HSE06 predicts that the Sr$_{\mathrm{Hf}}$–H$_{\mathrm{i}}$ pair in monoclinic hafnium dioxide (in its lowest form at each charge) (remark: the pair may not be bound; not checked against measurements) has a formation energy change ΔE$_{form}$ at the VBM for defect charge -3 and a -1.5% hydrostatic change in cell volume of 352 meV, a formation energy change ΔE$_{form}$ at the VBM for defect charge -3 and a +1.5% hydrostatic change in cell volume of -304 meV, a change in defect formation energy at +2% biaxial strain in the (001) plane for charge state -3, with the Fermi level at the VBM of -626 meV, a change in defect formation energy at -1% strain under uniaxial stress along [100], charge state -3, Fermi level at the VBM of 183 meV and a change in defect formation energy at +1% strain under uniaxial stress along [100], charge state -3, Fermi level at the VBM of -189 meV.
HSE06 predicts that the Zn$_{\mathrm{Si}}$–Cr$_{\mathrm{i}}$ pair in diamond cubic elemental silicon (in its lowest form at each charge) has a formation energy change ΔE$_{form}$ at the VBM for defect charge +1 and a -1.5% hydrostatic change in cell volume of 90 meV, a formation energy change ΔE$_{form}$ at the VBM for defect charge +1 and a +1.5% hydrostatic change in cell volume of -89 meV, a strain-induced change in formation energy of the defect in charge state +1 with the Fermi level at the valence band maximum, most favourable orientation, (001) biaxial strain of -2% of 230 meV, a strain-induced change in formation energy of the defect in charge state +1 with the Fermi level at the valence band maximum, most favourable orientation, (001) biaxial strain of +2% of 5 meV, a change in defect formation energy at -1% strain under uniaxial stress along [110] for charge state +1, most favorable orientation, Fermi level at the VBM of 76 meV and a change in defect formation energy at +1% strain under uniaxial stress along [110] for charge state +1, most favorable orientation, Fermi level at the VBM of -27 meV.
HSE06 gives Be on C's site next to Sn on C's site in C (space group Fd-3m) (in its lowest form at each charge) a formation energy change ΔE$_{form}$ at the VBM for defect charge -1 and a -1.5% hydrostatic change in cell volume of 792 meV, a formation energy change ΔE$_{form}$ at the VBM for defect charge -1 and a +1.5% hydrostatic change in cell volume of -778 meV, a strain-induced change in formation energy of the defect in charge state -1 with the Fermi level at the valence band maximum, most favourable orientation, (001) biaxial strain of -2% of 1698 meV, a strain-induced change in formation energy of the defect in charge state -1 with the Fermi level at the valence band maximum, most favourable orientation, (001) biaxial strain of +2% of -2089 meV, a change in defect formation energy at -1% strain under uniaxial stress along [110] for charge state -1, most favorable orientation, Fermi level at the VBM of 331 meV and a change in defect formation energy at +1% strain under uniaxial stress along [110] for charge state -1, most favorable orientation, Fermi level at the VBM of -586 meV.
HSE06 predicts that Os$_{\mathrm{Ga}}$ in wurtzite gallium(III) nitride (space group P6$_{3}$mc) (in its lowest form at each charge) (remark: not checked against measurements) has a ΔE^f (q = 0, hydrostatic, ΔV/V$_{0}$ = -1.5%) of 72 meV, a ΔE^f (q = 0, hydrostatic, ΔV/V$_{0}$ = +1.5%) of -70 meV, a change in defect formation energy at -2% biaxial strain in the (001) plane for charge state 0 of 220 meV, a change in defect formation energy at +2% biaxial strain in the (001) plane for charge state 0 of -254 meV, a ΔE$_{form}$ (-1% strain, uniaxial stress ∥ [100], q = 0, most stable orientation) of 3 meV and a ΔE$_{form}$ (+1% strain, uniaxial stress ∥ [100], q = 0, most stable orientation) of -67 meV.